Calculated properties

When MgSiO3 (Pbca) is calculated with DFT (PBEsol), the static dielectric constant is 7.4. Experiment gives it a static permittivity of 8.23 (enstatite).